Relaxed structures from a DFT study of NiGe (Pnma); MnP-type structure, axes b < a < c, in tension along [100]

They can include metastable forms, forms that only their symmetry keeps from distorting, and reference structures, such as a clean host or a free molecule. Many lattices were held, and may come from another functional.

The crystal (NiGe), relaxed in r2SCAN with its tensile strain held at 1% and its other strains free:
{"group": "Pnma", "cell": {"a": 5.364, "b": 3.434, "c": 5.783}, "sites": [["Ge", "4c", 0.1901, 0.25, 0.0854], ["Ni", "4c", 0.0053, 0.25, 0.6913]]}

The crystal (NiGe), relaxed in r2SCAN with its tensile strain held at 2.5% and its other strains free:
{"group": "Pnma", "cell": {"a": 5.443, "b": 3.39, "c": 5.786}, "sites": [["Ge", "4c", 0.1903, 0.25, 0.5835], ["Ni", "4c", 0.0046, 0.25, 0.1904]]}

The crystal (NiGe), relaxed in r2SCAN with its tensile strain held at 5% and its other strains free:
{"group": "Pnma", "cell": {"a": 5.576, "b": 3.323, "c": 5.785}, "sites": [["Ge", "4c", 0.1907, 0.25, 0.5806], ["Ni", "4c", 0.0039, 0.25, 0.189]]}

The crystal (NiGe), relaxed in r2SCAN with its tensile strain held at 7.5% and its other strains free:
{"group": "Pnma", "cell": {"a": 5.709, "b": 3.253, "c": 5.79}, "sites": [["Ge", "4c", 0.1915, 0.25, 0.0776], ["Ni", "4c", 0.003, 0.25, 0.6883]]}

The crystal (NiGe), relaxed in r2SCAN with its tensile strain held at 10% and its other strains free:
{"group": "Pnma", "cell": {"a": 5.842, "b": 3.181, "c": 5.795}, "sites": [["Ge", "4c", 0.1921, 0.25, 0.0747], ["Ni", "4c", 0.0028, 0.25, 0.6876]]}

The crystal (NiGe), relaxed in r2SCAN with its tensile strain held at 12.5% and its other strains free:
{"group": "Pnma", "cell": {"a": 5.975, "b": 3.111, "c": 5.8}, "sites": [["Ge", "4c", 0.1931, 0.25, 0.0723], ["Ni", "4c", 0.0023, 0.25, 0.687]]}

The crystal (NiGe), relaxed in r2SCAN with its tensile strain held at 15% and its other strains free:
{"group": "Pnma", "cell": {"a": 6.107, "b": 3.055, "c": 5.793}, "sites": [["Ge", "4c", 0.1943, 0.75, 0.5707], ["Ni", "4c", 0.0024, 0.75, 0.1867]]}

The crystal (NiGe), relaxed in r2SCAN with its tensile strain held at 17.5% and its other strains free:
{"group": "Pnma", "cell": {"a": 6.24, "b": 3.004, "c": 5.78}, "sites": [["Ge", "4c", 0.1958, 0.25, 0.0694], ["Ni", "4c", 0.0028, 0.25, 0.687]]}

The crystal (NiGe), relaxed in r2SCAN with its tensile strain held at 20% and its other strains free:
{"group": "Pnma", "cell": {"a": 6.373, "b": 2.958, "c": 5.763}, "sites": [["Ge", "4c", 0.1976, 0.25, 0.5687], ["Ni", "4c", 0.0027, 0.25, 0.1876]]}

The crystal (NiGe), relaxed in r2SCAN with its tensile strain held at 22.5% and its other strains free:
{"group": "Pnma", "cell": {"a": 6.506, "b": 2.913, "c": 5.744}, "sites": [["Ge", "4c", 0.2001, 0.25, 0.5681], ["Ni", "4c", 0.0035, 0.25, 0.1884]]}

The crystal (NiGe), relaxed in r2SCAN with its tensile strain held at 27.5% and its other strains free:
{"group": "Pnma", "cell": {"a": 6.771, "b": 2.842, "c": 5.651}, "sites": [["Ge", "4c", 0.21, 0.75, 0.0694], ["Ni", "4c", 0.0059, 0.75, 0.6929]]}

The crystal (NiGe), relaxed in r2SCAN with its tensile strain held at 26.25% and its other strains free:
{"group": "Pnma", "cell": {"a": 6.705, "b": 2.856, "c": 5.695}, "sites": [["Ge", "4c", 0.2059, 0.25, 0.0687], ["Ni", "4c", 0.0048, 0.25, 0.6908]]}

The crystal (NiGe), relaxed in r2SCAN with its tensile strain held at 25% and its other strains free:
{"group": "Pnma", "cell": {"a": 6.638, "b": 2.875, "c": 5.713}, "sites": [["Ge", "4c", 0.2037, 0.75, 0.5685], ["Ni", "4c", 0.0042, 0.75, 0.1899]]}

The crystal (NiGe), relaxed in r2SCAN with its tensile strain held at 24.04% and its other strains free:
{"group": "Pnma", "cell": {"a": 6.587, "b": 2.888, "c": 5.727}, "sites": [["Ge", "4c", 0.2023, 0.75, 0.0684], ["Ni", "4c", 0.0037, 0.75, 0.6893]]}

The crystal (NiGe), relaxed in PBEsol with its tensile strain held at 1% and its other strains free:
{"group": "Pnma", "cell": {"a": 5.366, "b": 3.431, "c": 5.719}, "sites": [["Ge", "4c", 0.1887, 0.25, 0.5881], ["Ni", "4c", 0.0069, 0.25, 0.1883]]}

The crystal (NiGe), relaxed in PBEsol with its tensile strain held at 2.5% and its other strains free:
{"group": "Pnma", "cell": {"a": 5.446, "b": 3.382, "c": 5.73}, "sites": [["Ge", "4c", 0.1891, 0.25, 0.5856], ["Ni", "4c", 0.0064, 0.25, 0.1876]]}

The crystal (NiGe), relaxed in PBEsol with its tensile strain held at 5% and its other strains free:
{"group": "Pnma", "cell": {"a": 5.579, "b": 3.307, "c": 5.739}, "sites": [["Ge", "4c", 0.1899, 0.75, 0.0818], ["Ni", "4c", 0.0057, 0.75, 0.6867]]}

The crystal (NiGe), relaxed in PBEsol with its tensile strain held at 7.5% and its other strains free:
{"group": "Pnma", "cell": {"a": 5.712, "b": 3.229, "c": 5.752}, "sites": [["Ge", "4c", 0.1908, 0.25, 0.578], ["Ni", "4c", 0.0052, 0.25, 0.186]]}

The crystal (NiGe), relaxed in PBEsol with its tensile strain held at 10% and its other strains free:
{"group": "Pnma", "cell": {"a": 5.845, "b": 3.141, "c": 5.776}, "sites": [["Ge", "4c", 0.1916, 0.25, 0.5741], ["Ni", "4c", 0.0047, 0.25, 0.1855]]}

The crystal (NiGe), relaxed in PBEsol with its tensile strain held at 12.5% and its other strains free:
{"group": "Pnma", "cell": {"a": 5.977, "b": 3.071, "c": 5.785}, "sites": [["Ge", "4c", 0.1926, 0.25, 0.5713], ["Ni", "4c", 0.0046, 0.25, 0.185]]}

The crystal (NiGe), relaxed in PBEsol with its tensile strain held at 15% and its other strains free:
{"group": "Pnma", "cell": {"a": 6.11, "b": 3.012, "c": 5.781}, "sites": [["Ge", "4c", 0.1938, 0.25, 0.5692], ["Ni", "4c", 0.0047, 0.25, 0.185]]}

The crystal (NiGe), relaxed in PBEsol with its tensile strain held at 17.5% and its other strains free:
{"group": "Pnma", "cell": {"a": 6.243, "b": 2.959, "c": 5.772}, "sites": [["Ge", "4c", 0.1953, 0.25, 0.5674], ["Ni", "4c", 0.0048, 0.25, 0.1853]]}

The crystal (NiGe), relaxed in PBEsol with its tensile strain held at 20% and its other strains free:
{"group": "Pnma", "cell": {"a": 6.376, "b": 2.912, "c": 5.759}, "sites": [["Ge", "4c", 0.1969, 0.75, 0.0663], ["Ni", "4c", 0.005, 0.75, 0.6856]]}

The crystal (NiGe), relaxed in PBEsol with its tensile strain held at 22.5% and its other strains free:
{"group": "Pnma", "cell": {"a": 6.509, "b": 2.87, "c": 5.738}, "sites": [["Ge", "4c", 0.1989, 0.25, 0.5656], ["Ni", "4c", 0.0056, 0.25, 0.1862]]}

The crystal (NiGe), relaxed in PBEsol with its tensile strain held at 27.5% and its other strains free:
{"group": "Pnma", "cell": {"a": 6.774, "b": 2.79, "c": 5.673}, "sites": [["Ge", "4c", 0.2046, 0.75, 0.5647], ["Ni", "4c", 0.0086, 0.75, 0.1888]]}

The crystal (NiGe), relaxed in PBEsol with its tensile strain held at 26.25% and its other strains free:
{"group": "Pnma", "cell": {"a": 6.708, "b": 2.809, "c": 5.695}, "sites": [["Ge", "4c", 0.2026, 0.75, 0.5648], ["Ni", "4c", 0.0078, 0.75, 0.1878]]}

The crystal (NiGe), relaxed in PBEsol with its tensile strain held at 25% and its other strains free:
{"group": "Pnma", "cell": {"a": 6.642, "b": 2.829, "c": 5.712}, "sites": [["Ge", "4c", 0.2011, 0.25, 0.565], ["Ni", "4c", 0.0068, 0.25, 0.1871]]}

The crystal (NiGe), relaxed in RPBE with its tensile strain held at 1% and its other strains free:
{"group": "Pnma", "cell": {"a": 5.489, "b": 3.501, "c": 5.884}, "sites": [["Ge", "4c", 0.1897, 0.25, 0.587], ["Ni", "4c", 0.0052, 0.25, 0.1898]]}

The crystal (NiGe), relaxed in RPBE with its tensile strain held at 2.5% and its other strains free:
{"group": "Pnma", "cell": {"a": 5.57, "b": 3.445, "c": 5.902}, "sites": [["Ge", "4c", 0.1901, 0.25, 0.5842], ["Ni", "4c", 0.0045, 0.25, 0.1892]]}

The crystal (NiGe), relaxed in RPBE with its tensile strain held at 5% and its other strains free:
{"group": "Pnma", "cell": {"a": 5.706, "b": 3.376, "c": 5.903}, "sites": [["Ge", "4c", 0.1908, 0.25, 0.5809], ["Ni", "4c", 0.004, 0.25, 0.1882]]}

The crystal (NiGe), relaxed in RPBE with its tensile strain held at 7.5% and its other strains free:
{"group": "Pnma", "cell": {"a": 5.842, "b": 3.304, "c": 5.908}, "sites": [["Ge", "4c", 0.1915, 0.75, 0.5776], ["Ni", "4c", 0.0034, 0.75, 0.1874]]}

The crystal (NiGe), relaxed in RPBE with its tensile strain held at 10% and its other strains free:
{"group": "Pnma", "cell": {"a": 5.978, "b": 3.22, "c": 5.926}, "sites": [["Ge", "4c", 0.1923, 0.75, 0.074], ["Ni", "4c", 0.003, 0.75, 0.6867]]}

The crystal (NiGe), relaxed in RPBE with its tensile strain held at 12.5% and its other strains free:
{"group": "Pnma", "cell": {"a": 6.114, "b": 3.148, "c": 5.931}, "sites": [["Ge", "4c", 0.1932, 0.25, 0.5713], ["Ni", "4c", 0.0028, 0.25, 0.1861]]}

The crystal (NiGe), relaxed in RPBE with its tensile strain held at 15% and its other strains free:
{"group": "Pnma", "cell": {"a": 6.25, "b": 3.093, "c": 5.924}, "sites": [["Ge", "4c", 0.1945, 0.25, 0.5694], ["Ni", "4c", 0.0027, 0.25, 0.1859]]}

The crystal (NiGe), relaxed in RPBE with its tensile strain held at 17.5% and its other strains free:
{"group": "Pnma", "cell": {"a": 6.386, "b": 3.042, "c": 5.912}, "sites": [["Ge", "4c", 0.196, 0.25, 0.568], ["Ni", "4c", 0.0029, 0.25, 0.1861]]}

The crystal (NiGe), relaxed in RPBE with its tensile strain held at 20% and its other strains free:
{"group": "Pnma", "cell": {"a": 6.521, "b": 2.993, "c": 5.898}, "sites": [["Ge", "4c", 0.1977, 0.75, 0.5667], ["Ni", "4c", 0.0037, 0.75, 0.1866]]}

The crystal (NiGe), relaxed in RPBE with its tensile strain held at 22.5% and its other strains free:
{"group": "Pnma", "cell": {"a": 6.657, "b": 2.95, "c": 5.876}, "sites": [["Ge", "4c", 0.1997, 0.75, 0.5659], ["Ni", "4c", 0.0043, 0.75, 0.1872]]}

The crystal (NiGe), relaxed in RPBE with its tensile strain held at 27.5% and its other strains free:
{"group": "Pnma", "cell": {"a": 6.929, "b": 2.873, "c": 5.808}, "sites": [["Ge", "4c", 0.2057, 0.75, 0.5655], ["Ni", "4c", 0.0076, 0.75, 0.1896]]}

The crystal (NiGe), relaxed in RPBE with its tensile strain held at 26.25% and its other strains free:
{"group": "Pnma", "cell": {"a": 6.861, "b": 2.891, "c": 5.83}, "sites": [["Ge", "4c", 0.2039, 0.75, 0.0655], ["Ni", "4c", 0.0064, 0.75, 0.6888]]}

The crystal (NiGe), relaxed in RPBE with its tensile strain held at 25% and its other strains free:
{"group": "Pnma", "cell": {"a": 6.793, "b": 2.91, "c": 5.848}, "sites": [["Ge", "4c", 0.2023, 0.25, 0.5655], ["Ni", "4c", 0.0054, 0.25, 0.1882]]}
